ordered Sc<sub>0.8</sub>In<sub>0.2</sub>N (Immm, orthorhombic)
functional: DFT-PBEsol
polycrystalline transverse sound velocity: 5.201 km/s
Debye temperature from elastic constants: 760.5 K

SnGe<sub>2</sub>SeTe<sub>2</sub> (P3m1, trigonal), (11-20)-oriented surface, thickness t = 4.2 Å
functional: DFT (LDA)
VBM depth below vacuum: 4.8 eV

Zr2WTiSe8 (C2/m)
functional: rev-vdW-DF2
calculated energy band gap: 0.0 eV

ordered BiSb<sub>3</sub>Se<sub>0.5</sub>S<sub>0.5</sub>Te<sub>5</sub> (Pm, monoclinic)
functional: PBE+D3(BJ)
D<sub>calc</sub>: 6.845 g/cm^3
mean nearest-neighbour (NN) spacing: 3.003 Å
lattice parameter a: 7.356 Å
b-axis lattice constant: 4.247 Å
c: 19.84 Å
angle between the a and c axes of the conventional cell: 97.09 °

ordered ZnSe<sub>0.5</sub>Te<sub>0.5</sub> (P3m1, trigonal), (11-20)-oriented surface, thickness t = 6.2 Å
functional: DFT-PBEsol
E<sub>surf</sub>: 0.3 J/m²

TiNbGe2 (Cmmm)
functional: PET-OMAD-S (machine-learned potential)
lowest zone-center optical phonon frequency (negative if imaginary): -27.34 cm^-1

TaW3S4Se4 (P3m1), Nb substituting for W (site 3 of 3), 1 in 9
functional: PBE+D3(BJ)
substitution energy E<sub>sub</sub>: -0.8 eV

alpha-MoSi<sub>2</sub>, (001)-oriented surface, thickness t = 3.9 Å
functional: vdW-DF-cx
electron work function: 4.5 eV
measured: MoSi2 (I4/mmm): work function 4.5 eV

Zn<sub>2</sub>CdSSe<sub>2</sub> (P3m1, trigonal), (11-20)-oriented surface, thickness t = 8.1 Å
functional: PBEsol+D3
electron affinity (EA): 3.7 eV

ordered Sc<sub>0.5</sub>Al<sub>0.5</sub>N (P4/mmm, tetragonal)
functional: DFT-PBEsol
remark: doubtful: it includes the strain energy of another functional's geometry
E<sub>form</sub>: -1.5 eV atom⁻¹

ordered MgSn<sub>0.25</sub>Si<sub>0.75</sub>N<sub>2</sub> (C2, monoclinic), neutral vacant Mg site (site 3 of 3), 32 atoms per supercell
functional: PBE+D3(BJ)
total magnetic moment per cell: 2 μ_B
maximum local spin moment: 0.493 μ_B

HgZnSeTe (R3m), (11-20) surface, 6.5 Å film
functional: revPBE
VBM depth below vacuum: 5.2 eV

CuMg<sub>6</sub>Sb (Amm2, orthorhombic), Cd-on-Mg substitution (next to 2 Cu and 10 Mg), 16.7% Cd-doped
functional: DFT (LDA)
DOS within ~0.4 eV of E<sub>F</sub>: 0.334 states/eV per atom

MoW<sub>2</sub>Si<sub>6</sub> (Immm, orthorhombic), As-on-Si substitution (next to 1 Mo, 5 Si and 4 W), 1 out of 18
functional: DFT-PBE
lattice parameter a: 3.234 Å
b-axis lattice constant: 7.894 Å
c: 9.702 Å
mean distance between the dopant and its 10 nearest neighbours: 2.666 Å
relative change in mean atomic volume: 1.019 %

WTa (Cmmm, orthorhombic), (010)-oriented surface, thickness t = 13.8 Å
functional: AM05
remark: doubtful: it includes the strain energy of another functional's geometry
E<sub>surf</sub>: 3.0 J/m²

BiSbSe<sub>2</sub>Te (R3m, rhombohedral), free-standing 2D crystal, thickness of 2 layers
functional: optB88-vdW
VBM depth below vacuum: 5.5 eV

Ni<sub>2</sub>PtFe<sub>3</sub> (Cmmm, orthorhombic), (100)-oriented surface, thickness t = 7.3 Å
functional: DFT (LDA)
magnetization M: 1.7 μB/atom

AlInNSb (R3m, rhombohedral), S-on-Sb substitution, 1 out of 7
functional: DFT-PBEsol
substitution energy E<sub>sub</sub>: -2.0 eV

Mo2C (Pbcn), (001) surface, 10.4 Å film
functional: DFT (LDA)
DOS within ~0.2 eV of E<sub>F</sub>: 0.709 states/eV per atom

nickeline (NiAs), (10-10)-oriented surface, thickness t = 12.6 Å
functional: DFT (LDA)
electron work function: 5.1 eV

AlInO<sub>3</sub> (C2/m, monoclinic), neutral vacant O site (site 1 of 3), 30 atoms per supercell
functional: HSE06@PBE
calculated largest spacing between adjacent energy levels near the Fermi level: 3.200 eV
calculated HOMO-LUMO energy gap ΔE<sub>HL</sub>: 3.200 eV

2H-MoS<sub>2</sub> (P6<sub>3</sub>/mmc, hexagonal)
functional: DFT-HSE06
calculated largest spacing between adjacent energy levels near the Fermi level: 1.342 eV
calculated HOMO-LUMO energy gap ΔE<sub>HL</sub>: 1.342 eV

Mo<sub>3</sub>Ti<sub>2</sub> (C2/m, monoclinic), (100)-oriented surface, thickness t = 19.0 Å
functional: PET-MAD-S 1.6 (machine-learned potential)
E<sub>surf</sub>: 2.6 J/m²

MoSSe (P3m1), sheet, 2 layers
functional: r2SCAN+rVV10
electron affinity (EA): 4.6 eV

FeB-type HfSi, (100)-oriented surface, thickness t = 3.4 Å
functional: DFT-PBE
remark: doubtful: it includes the strain energy of another functional's geometry
E<sub>surf</sub>: 2.4 J/m²

Co<sub>6</sub>ZrGe<sub>6</sub> (P6/mmm, hexagonal), (10-11)-oriented surface, thickness t = 3.8 Å
functional: DFT-PBE
E<sub>surf</sub>: 1.4 J/m²

3R-AlAgO<sub>2</sub>, (11-20)-oriented surface, thickness t = 5.8 Å
functional: DFT (LDA)
VBM depth below vacuum: 5.6 eV

CSi3 (P3m1), neutral C vacancy, 36-atom cell
functional: AM05
DOS within ~0.4 eV of E<sub>F</sub>: 0.171 states/eV per atom

KSbO3 (R-3), (11-20) surface, 5.4 Å film
functional: DFT-PBEsol
E<sub>surf</sub>: 0.7 J/m²

Pt<sub>2</sub>Mo (Immm, orthorhombic), (001)-oriented surface, thickness t = 8.3 Å
functional: DFT-PBEsol
DOS within ~0.2 eV of E<sub>F</sub>: 0.894 states/eV per atom

BaTe<sub>3</sub> (P-42<sub>1</sub>m, tetragonal), (100)-oriented surface, thickness t = 4.0 Å
functional: PET-MAD-S 1.6 (machine-learned potential)
E<sub>surf</sub>: 0.4 J/m²

4Hb-TaSe<sub>2</sub> (P6<sub>3</sub>/mmc, hexagonal), Bi-on-Se substitution (site 1 of 2), 1 out of 24
functional: revTPSS
DOS within ~0.4 eV of E<sub>F</sub>: 0.540 states/eV per atom